Na-doped CdTe (F-43m, 4.5×10²⁰ cm⁻³, 3.12% of Cd sites substituted) (periodic array of neutral dopants, at the undoped r2SCAN+rVV10 lattice, no spin-orbit coupling) was studied in TASK on r²SCAN geometries (remark: not checked against measurements), where its depth of the Fermi level below the VBM (pristine host, same hole density, compensating jellium) equals 0.127 eV.
Within r²SCAN+rVV10, the etch step (*N)2(*NH)SiCl + H2O(g) → (*N)2SiCl(OH)···*NH2 (H2O adding across the Si-N back bond (to *NH)) on (0001) face of beta-Si<sub>3</sub>N<sub>4</sub> bearing 6.0 chlorine atoms and 6.0 NH groups per square nanometer (1.50 nm² cell) is found to have a ΔZPE‡ (relative to the adsorbed state) of -0.02 eV, a ZPE correction to the transition-state energy relative to the separated reactants of 0.02 eV and a ZPE correction to the reactant adsorption energy of 0.03 eV.
An O atom (bonded to 1 In and 2 Zn; 3.90 Å from the defect) at interstitial H (charge -1; as a hydroxyl; nearest metals Zn at 2.3 Å, Zn at 2.4 Å, In at 2.4 Å, Zn at 2.5 Å and Ga at 3.3 Å) in In-Ga-Zn oxide (amorphous, 2:1:2 metal atomic ratio) was studied in DFT (r2SCAN) (remark: such values missed their lab check; a learned potential made the glass; it may ionize in a larger cell; metals trap two of the electrons, and in HSE06 such forms are almost never as stable as charge +1), where its ¹⁷O QCC (C_Q) equals 5.98 MHz and its electric-field-gradient (EFG) asymmetry η equals 0.56.
Within PBEsol on r²SCAN+rVV10 geometries, perovskite BaZrO3 with 1 Al for Zr and 1 interstitial H in 8 formula units (lowest arrangement found, stress-free, space group Pm, pseudocubic axes a ≤ b ≤ c) (remark: not checked against measurements; its symmetry isn't settled) is found to have a mean Born effective charge Z*<sub>aa</sub> of Al of 3.66 e, an average Born effective charge of Al along the b axis of 3.79 e, a Born effective charge along c averaged over all Al ions of 3.35 e, a mean Born effective charge Z*<sub>aa</sub> of O of -2.85 e, an average Born effective charge of O along the b axis of -2.83 e and a Born effective charge along c averaged over all O ions of -2.81 e.
A complex of an oxygen-site vacancy and tungsten at the hafnium position in monoclinic hafnia [P2<sub>1</sub>/c, no. 14] (charge -1, spin 3/2, on the O site with 3 Hf at a mean 2.08 Å, about C1 symmetry, nucleus: Hf with 7 O at 2.07 to 2.27 Å, 3.51 Å from the atom with the most spin) was studied in DD-PBE0 on HSE06 geometries (remark: hardly checked against measurements for such a metal; the isotropic part lacks core polarization), where its A<sub>iso</sub>(¹⁷⁷Hf) equals 3.96 MHz and its ¹⁷⁷Hf dipolar HFC A<sub>dip</sub> (A∥ = A<sub>iso</sub> + 2A_dip) equals 0.32 MHz.
Ca-doped polar orthorhombic HfO<sub>2</sub> (Pca2₁) with Ca on 6.25% of cation sites and charge-compensating vacancies on 3.12% of O sites ((001) film at -2% biaxial strain, one quasi-random Hf30Ca2O62 cell, uniform polarization reversal with oxygen crossing the cation planes, through Pbcm) was studied in HSE06 on r²SCAN+rVV10 geometries, where its computed E<sub>gap</sub> (at the transition state) equals 4.78 eV.
F on O's site in amorphous In-Ga-Zn oxide (In:Ga:Zn = 1:4:1) was studied in HISS (remark: a learned potential made the glass; not checked against measurements; some of the neutral vacancies are shallow in r2SCAN, and may ionise in a larger cell), where its standard deviation over sites of the Fermi level, counted upwards from the conduction band minimum, at which the ion takes two electrons and parts into a neutral O vacancy and a distant ion (charge +1) equals 0.33 eV.
Within hybrid DFT (HSE06), a vacancy of O next to a vacancy of O in HfZrO4 [Pc] (on the O site with 2 Hf + 1 Zr neighbours at a mean 2.11 Å and the O site with 2 Hf + 2 Zr neighbours at a mean 2.19 Å, net spin 0 μB at charge -2 and 1 μB at charge -3) (remark: one charge is never the lowest (negative U)) is found to have an E(2-/3-) - E<sub>VBM</sub> of 5.36 eV and an E<sub>CBM</sub> - E(2-/3-) of 0.26 eV.
aniline adsorbed on fluorinated bixbyite In2O3(111), with 10.1 F per nm² (coverage 0.56 per nm², intact) was studied in r²SCAN+rVV10 (remark: one of several forms of this termination; a bond of the surface opens), where its surface distortion energy equals 0.53 eV, its ΔE<sub>def</sub> of the adsorbate equals 0.10 eV, its interaction energy of adsorbate and substrate frozen in their adsorbed geometries equals -2.39 eV and its E<sub>ads</sub>,nl (nonlocal dispersion part of the adsorption energy) equals -0.43 eV.
Within hybrid DFT (HSE06), a complex of oxygen at an interstitial site and a silicon antisite on the carbon site in 4H-silicon carbide (in its lowest form at each charge) (remark: not checked against measurements) is found to have a V<sub>rel</sub> (q = -2, E<sub>F</sub> = VBM) of 24.2 Å3, a ΔV<sub>rel</sub> (q = -2, E<sub>F</sub> = E<sub>C</sub>) of 23.5 Å3, a sensitivity of the defect formation energy to biaxial tensile strain in the (001) plane, charge state -2, electron chemical potential at the VBM of -512 meV/%, a strain derivative of the defect formation energy for uniaxial stress along [100] (tensile strain positive), charge state -2, E<sub>F</sub> at the VBM, minimum over defect orientations of -206 meV/% and a maximum strain derivative of the defect formation energy over orientations, uniaxial tension along [100], charge state -2, Fermi level at the VBM of -201 meV/%.
An In atom (with a share of the trapped electrons; neighbours O at 2.16, 2.20, 2.21 and 2.39 Å; nearest metal Zn at 2.83 Å; 1.82 Å from the defect) at an O vacancy with one H 2.4 Å away (charge -1; as H on metal; the missing O was bonded to 2 In and 2 Zn; the metals nearest to the vacant site are In at 1.8 Å, Zn at 2.2 Å, In at 2.4 Å, Zn at 2.4 Å and Zn at 3.5 Å) in amorphous In-Zn oxide (In:Zn = 1:2) was studied in DFT (r2SCAN) (remark: such values missed their lab check, which had only other elements; a learned potential made the glass; it may ionize in a larger cell; metals trap two of the electrons, and in HSE06 such forms are almost never as stable as charge +1), where its quadrupole coupling constant C_Q of ¹¹⁵In equals 254 MHz and its electric-field-gradient (EFG) asymmetry η equals 0.32.
the gas-phase reaction AlMe2(SiH3) → AlMe2 + SiH3 was studied in a collision-limit estimate on ωB97M-V//PBE0-D3(BJ) (remark: not checked against measurements), where its upper-limit estimate of log10(k<sub>∞</sub> / s⁻¹) at T = 200 °C equals -15.7, its upper-limit estimate of log10(k<sub>∞</sub> / s⁻¹) at T = 300 °C equals -9.9 and its upper-limit estimate of log10(k<sub>∞</sub> / s⁻¹) at T = 400 °C equals -5.9.
Within r²SCAN+rVV10, gallium and lanthanum co-doped AlN, rocksalt phase, at 4.17% and 4.17% of the cation sites, respectively (stress-free, one quasi-random Al44Ga2La2N48 cell) is found to have an effective coordination number of Al of 5.7, a mean bond distance of Al to its bonded neighbours of 2.032 Å, an effective coordination number of La of 6.0, a mean bond distance of La to its bonded neighbours of 2.313 Å, an effective coordination number of Ga of 6.0 and a mean bond distance of Ga to its bonded neighbours of 2.095 Å.
Oxygen at an interstitial site in triclinic Ge<sub>4</sub>Se<sub>3</sub>S [P-1, no. 2] (an ordered alloy) was studied in r²SCAN+rVV10, where its shortest O–Ge bond length, q = 0 equals 1.75 Å and its shortest O–Ge bond length, q = -2 equals 1.93 Å.
Within RPBE//rev-vdW-DF2, the reaction Ir(EtCp)(chd)* → Ir(EtCp)* + chd* on Ir(111) precovered with 5.0 O per nm² (1.61 nm² cell, chd: 1,3-cyclohexadiene) (remark: the path may rise further; any barrier to entering the layer is left out; only an estimate, as no saddle converged) is found to have an apparent activation barrier, referenced to the gas-phase reactant of 0.65 eV.
Within HSE06 on r²SCAN+rVV10 geometries, Hf,C-codoped wurtzite Al<sub>0.67</sub>Sc<sub>0.33</sub>N with 2.08% of the cation sites occupied by Hf and 2.08% of the anion sites by C (stress-free, one quasi-random Al31Sc16HfCN47 cell, lowest unconstrained path found for polarization reversal in 48 formula units) (remark: not checked against measurements) is found to have a ΔE<sub>sw</sub> (switching barrier) of 62.6 meV per formula unit.